Simulation summary

- monoclinic HfO2 in P21/c, monoclinic, complex of a substitutional Ba impurity at the Hf site and a substitutional Ti impurity at the Hf site, charge -1, spin 1/2, about C1 symmetry, nucleus: O with 1 Ti at 1.85 Å, 1 O at 2.04 Å, 1 Hf at 2.12 Å and 1 Ba at 2.51 Å, 2.04 Å from the atom with the most spin: PBEsol on HSE06 geometries (remark: this charge is never the stable one) ¹⁷O isotropic hyperfine coupling constant -53.1 MHz, axial component of the ¹⁷O hyperfine tensor, (A∥ − A_iso)/2 -54.7 MHz, nuclear quadrupole coupling constant of ¹⁷O -4.66 MHz, local spin population from Voronoi analysis 0.346 electrons
- sapphire (Al2O3), complex of a substitutional Mg impurity at the Al site and a substitutional Y impurity at the Al site, charge +1, spin 1, about C1 symmetry, nucleus: O with 3 Al at 1.89 to 1.95 Å, 1 O at 2.16 Å and 1 Mg at 2.41 Å, 2.76 Å from the atom with the most spin: hybrid DFT (HSE06) ¹⁷O isotropic hyperfine coupling constant -29.9 MHz, axial component of the ¹⁷O hyperfine tensor, (A∥ − A_iso)/2 -48.8 MHz, nuclear quadrupole coupling constant of ¹⁷O -9.49 MHz, asymmetry of the EFG tensor 0.23, local spin population from Voronoi analysis 0.607 electrons, s-orbital spin population in the atom's PAW sphere 0.012 electrons